1. Fr2CdBr2Cl2 [I4/mmm]: r2SCAN+rVV10 distance to the next valence band 0.04 eV
2. LiTlCdTe<sub>2</sub> [C2/m]: r2SCAN+rVV10 electron effective mass 0.34 m_e
3. KHgBr<sub>2</sub>Cl [P2<sub>1</sub>/m]: r2SCAN+rVV10 electron effective mass 0.45 m_e
4. BaCdAsF [P4/nmm]: r²SCAN bulk modulus 50 GPa
5. scheelite-type NaErW<sub>2</sub>O<sub>8</sub> [I-4]: r²SCAN volume 12.4 Å³/atom
6. CaZn<sub>3</sub>(CO<sub>3</sub>)<sub>4</sub> [R32]: r²SCAN shear modulus 34.5 GPa, Young's modulus 94.7 GPa, Poisson ratio 0.37, density 3.86 g/cm³, hydrostatic bulk modulus 116 GPa, universal anisotropy index 1.3
7. Y<sub>5</sub>Pd<sub>4</sub>Si<sub>6</sub> [Immm]: r²SCAN shear modulus 68.2 GPa, Young's modulus 171 GPa, Poisson ratio 0.26, density 6.11 g/cm³, hydrostatic bulk modulus 117 GPa, universal anisotropy index 0.08
8. La<sub>2</sub>Pd<sub>2</sub>In<sub>3</sub> [C2/m]: r²SCAN formation energy -0.77 eV/atom